Calculated properties

Calculations on Cs2KRbO4Cl2 (Cm) with BEEF-vdW yield an energy relative to the composition-weighted average of CsRbO2Cl and CsKO2Cl in their Cm forms of 0.859 meV per atom.